| Compound | Symmetry | System | Functional | Remark | Result |
|---|---|---|---|---|---|
| gas-phase ligand exchange Ir(acac)(cod) + AlI3 → Ir(cod)I + Al(acac)I2 | - | acac: acetylacetonate, cod: 1,5-cyclooctadiene | ωB97M-V//ωB97X-D3(BJ) | not checked against measurements | singlet TS enthalpy at 298 K with respect to the isolated reactants (step 1 of 2) -76.5 kJ/mol |
| ordered Hf₀.₅Zr₀.₅O₂ | Pc | La at the Hf position neighboring Al at the Hf position (La_Hf–Al_Hf), polar orthorhombic phase, Hf and Zr in alternate (001) planes, charge -2 | r²SCAN | - | O Bader charge (one atom, 3.4 Å from the defect center) -1.31 e; Bader charge of one O atom 3.5 Å from the defect center (lower value of the 2 types at that distance) -1.45 e; Bader charge on a single O atom at 3.5 Å from the defect centre, the higher of 2 distinct values there -1.30 e; O Bader charge (one atom, 3.8 Å from the defect center) -1.33 e; mean Bader charge per atom for 2 O atoms lying 4.0 Å from the defect center -1.34 e; O Bader charge (one atom, 4.1 Å from the defect center) -1.32 e |
| monoclinic ZrO2 | P21/c | Al on Zr's site next to interstitial H, charge -1, spin 1/2, about C1 symmetry, nucleus: Zr with 7 O at 2.08 to 2.25 Å, 3.31 Å from the atom with the most spin | HSE | hardly checked against measurements for such a metal; this charge is never the stable one; much of the isotropic part may be the PAW potential's error; the isotropic part is numerically unsure by about 3 MHz; the orbital term is left out, and may be large; the isotropic part lacks core polarization | a_iso(⁹¹Zr) 23.1 MHz |
| hexagonal hafnium diboride | P6/mmm | Li solute, rich limits set by the pure elements or spontaneous vacancies, ignoring other compounds | optB86b-vdW on r2SCAN geometries | the same calculation in r2SCAN missed its lab check; may not be converged with the cell's size; this route is in doubt | equilibrium activation energy for diffusion by the Hf vacancy mechanism, relative to its most stable site (Hf-rich limit) 10.14 eV; Q (V_Hf mechanism, equilibrium, B-rich, from the most stable site) 7.02 eV |
| Al-for-Ga substitution near the interface of pseudomorphic Al₀.₂₅Ga₀.₇₅N on GaN(0001) | - | 1.6 Å into the GaN from interface 2, the N face, (000-1), of GaN against Al0.25Ga0.75N, at a site bonded to 4 N | TASK | one site in one model; shallow levels aren't counted | thermodynamically stable charge state for all Fermi levels in the GaN gap 0.00 e |
| perovskite BaTiO₃ with 1 Ba replaced by Pb in a supercell of 8 formula units | - | stress-free, space group R3m, pseudocubic axes a ≤ b ≤ c | r2SCAN+rVV10 | not checked against measurements; the cell is polar, so this may be a frozen ferroelectric's response; includes local shifts around the defects | ionic polarization calculated from formal charges 25.3 μC/cm2 |
| alpha-quartz silica | P3₂21 | Sn at the Si position neighboring Al at the Si position (Sn_Si–Al_Si), charge 0, spin 1/2, about C1 symmetry | HSE | HSE06, which gave the structure, may spread the hole too far | total spin-up minus spin-down population of the Al atoms -0.01 electrons; total spin-up minus spin-down population of the O atoms 1.02 electrons; total spin-up minus spin-down population of the Si atoms 0.00 electrons; total spin-up minus spin-down population of the Sn atoms -0.01 electrons |
| adsorbate-free Al(111) | - | surface Al atom (bonded to 8 Al, and to W of the adsorbate; 0.1 Å below the adsorbate-free surface's top heavy atom) beside the adsorbed product of the step WCl4* → WCl3* + Cl* (earlier: WCl5 dissociates at its bond to Cl), coverage 0.91 per nm² | r2SCAN on r2SCAN+rVV10 geometries | the product may have lower forms | Bader charge on Al in the ground state 0.94 e; atoms-in-molecules (AIM) charge on Al with the core vacancy present and its charge counted -1.32 e |
| amorphous ternary oxide containing indium and gallium in a mole ratio of 1 to 1 | - | Ga atom (bonded to 4 O at 1.82 to 1.88 Å), defect-free, quenched sample 7 | r²SCAN | such values missed their lab check; a learned potential made the glass | ⁷¹Ga quadrupole coupling constant (C_Q) 10.4 MHz; electric field gradient asymmetry parameter 0.44 |
| aqueous cleavage of the Si-O bond of Si-OH at a corner of the cage Si4O6, whose other corners bear H (a cluster model of SiO2) by water (helped by H3PO4) | - | 3 further explicit waters, etchant at 1 mol/L, associative path | LC-ωPBE-D3(BJ)/SMD//B3LYP-D4 | this method missed its lab check; in ωB97M-V/SMD it lies below a neighboring minimum, so is no barrier from that side | TS3 Gibbs energy vs. free reactants (2 H transfers, 25 °C) 43.2 kJ/mol |
| alpha-Al2O3 | R-3c | C on Al's site next to a vacancy of O, net spin 1 μB at charge +2 and 0 μB at charge +1 | HISS | one charge is never the lowest (negative U); a lower electronic state was found; one vibration describes it poorly; such barriers missed their lab check, and real ones can be far lower | Marcus-theory energy barrier to electron capture, initial charge +2 0.67 eV; hole capture barrier Eb (classical, CCD, initial charge state q = +1) 0.12 eV; activation barrier for capture of a hole at charge +1, Marcus model 0.01 eV |
| trigonal ditantalum nitride | P-31m | Br bound to the N vacancy, the lowest of the inequivalent N sites, Br next to 6 Ta and 3 N, including the vacancy's formation, Br taken from Br2 gas, removed N referred to the pure element | PBEsol on rescaled r2SCAN geometries | not checked against measurements | solution energy without ZPE correction 8.37 eV; ZPE-corrected solution energy (ZPE from r2SCAN) 8.41 eV |
| cubic RuTi | Pm-3m | Be at the Ru position (Be_Ru) | RPBE on r2SCAN geometries | not checked against measurements | defect formation energy of dissolved Be, chemical potentials fixed by bulk Be and bulk Ru 1.40 eV |
| gaseous Ru(CO)(NH3) | - | name: ammine(carbonyl)ruthenium | G0W0@ωB97X-D3(BJ)//ωB97X-D3(BJ) | not checked against measurements | ionization energy of occupied level 13, counted from the highest, degenerate levels grouped 32.4 eV |
| HfSSe (S-Hf-Se from the bottom) on HfS₂ bilayer with the HfS₂ layer on AbC and the HfSSe layer on BcA sites | - | sites lettered from the bottom, anions in capitals, strained to a common lattice | HSE06 on r2SCAN+rVV10 geometries | not checked against measurements | Γ-point valence band edge referenced to the upper vacuum level -6.282 eV; proportion of the valence-band-edge state localised in layer 1 from the bottom 0.00 %; proportion of the valence-band-edge state localised in layer 2 from the bottom 100 %; M-valley conduction band edge Ec relative to the vacuum level on the upper side -5.027 eV; layer-projected weight of the conduction band minimum (CBM) on layer 1 from the bottom 61 %; layer-projected weight of the conduction band minimum (CBM) on layer 2 from the bottom 39 % |
| a-InGaZnO (In:Ga:Zn = 5:1:6) | - | O atom (neighbours Zn at 1.90 Å (which has 4 O), Zn at 2.01 Å (5 O), In at 2.06 Å (5 O); 3.16 Å from the defect) at an O vacancy holding one H (charge -1; as H on metal; the missing O was bonded to 3 In and 1 Zn; nearest metals Zn at 1.7 Å, In at 1.9 Å, In at 2.7 Å, Zn at 3.1 Å and In at 3.2 Å) | r²SCAN | not checked against measurements; a learned potential made the glass; metals trap two of the electrons, and in HSE06 such forms are almost never as stable as charge +1; without the cell's charged background, about 0.2 eV higher per unit of positive charge; with the core hole its sign may differ | initial-state chemical shift of the O 1s binding energy from its mean in the defect-free film -0.91 eV; initial-state ΔBE(O 1s) vs. the same atom without the defect -0.76 eV |
| gas-phase ion-pair formation e⁻ + ScCl3(OMe2) → ScCl2(OMe2)⁺ + Cl⁻ + e⁻ | - | - | CCSD(T)//ωB97X-D3(BJ) | not checked against measurements | thermodynamic threshold energy at 0 K 7.79 eV |
| metal-ferroelectric-metal stack of (001)-oriented P4mm KNbO₃ and Rh(001) electrodes at zero bias | - | 16 cation planes thick, ending in NbO2 below and KO above, fcc Rh strained to fit the film, abrupt single-domain model, polarized toward the top interface, reached by spontaneous reversal from the opposite polarity | LDA on r2SCAN+rVV10 geometries | not checked against measurements; a band edge is near the Fermi level in r2SCAN+rVV10, so carriers may spill into the film | out-of-plane E-field in the film (negative if depolarizing) -0.4 MV/cm |
| one Re atom on free-standing monolayer InSe with one Se vacancy in the upper face | - | at the transition state for passing through | r2SCAN+rVV10 | - | out-of-plane position relative to the sheet center plane -2.67 Å; electrons lost by Re according to Bader charge analysis 0.25 e; local magnetic moment on the Re atom from Hirshfeld partitioning 0.42 Bohr magnetons; total spin moment M_tot 1 Bohr magnetons; shortest rhenium–selenium distance 2.21 Å; shortest rhenium–indium distance 2.67 Å |
| beta-silicon nitride | P6₃/m | Os at the Si position (Os_Si), charge +1, spin 1/2, about Cs symmetry, nucleus: N with 2 Si at 1.73 to 1.75 Å and 1 Os at 1.88 Å, 1.88 Å from the atom with the most spin, mean of 2 alike | HSE | the sign means little, as η is near 1 | ¹⁴N quadrupole coupling constant e²qQ/h -1.54 MHz; asymmetry parameter η 0.94 |
| the gas-phase dissociative ionization e⁻ + Ni(OH)(hfac) → Ni(OH)⁺ + hfac + 2 e⁻ | - | hfac: hexafluoroacetylacetonato | PBE0-D3(BJ)//ωB97X-D3(BJ) | not checked against measurements | thermodynamic threshold energy at 0 K 12.71 eV |
| zinc-blende GaP | F-43m | Hf on Ga's site, charge -1, spin 1, about C3v symmetry, nucleus: P with 4 Ga at 2.35 to 2.36 Å, 5.98 Å from the atom with the most spin, mean of 6 alike | HSE | the isotropic part lacks core polarization | isotropic hfcc a(³¹P) 13.0 MHz; b(³¹P) (A∥ = a + 2b) 0.79 MHz |
| intact Si–O bond close to the SiO₂/polar-face 4H-SiC interface | - | 1.7 Å into the amorphous SiO2 from interface 1, the Si face, (0001), of 4H-SiC against SiO2, total charge 0, reaction: among the atoms of Si-O + HF, a step that breaks F-H and forms Si-F and O-H | r²SCAN | one path at one site in one model; a more direct path may be much lower; not checked against measurements | forward activation energy 1.08 eV; reverse barrier 0.18 eV |
| hydrogen interstitial (H_i) in amorphous In-Nb oxide with In:Nb = 5:1 | - | mean over sites, Fermi level at the conduction band minimum, against ½H2 | HSE | a learned potential made the glass; not checked against measurements; single trapped electrons weren't searched, and may be lower in hybrids; some of its traps are shallow in r2SCAN, and may ionise in a larger cell | energy of formation for charge state -1 0.34 eV |